At the DFT (r2SCAN) level, an O atom (bonded to 1 In, 1 Ga and 1 Zn; 2.66 Å from the defect) at an O vacancy holding one H (charge -1; as H on metal; the missing O was bonded to 2 Ga and 2 Zn; nearest metals Ga at 1.8 Å, Zn at 2.5 Å, Ga at 2.9 Å, In at 3.3 Å and Zn at 3.5 Å) in low-density non-crystalline InGaZnO₄ (mass density 5.24 g/cm³) (remark: not checked against measurements; a learned potential made the glass; it may ionize in a larger cell; metals trap two of the electrons, and in HSE06 such forms are almost never as stable as charge +1; includes a lasting rearrangement of the glass; without the cell's charged background, about 0.2 eV higher per unit of positive charge; with the core hole its sign may differ) shows an initial-state O 1s binding-energy shift (relative to its element's mean in the defect-free film) of 0.03 eV and an initial-state O 1s binding-energy shift (relative to the same atom without the defect) of -0.04 eV.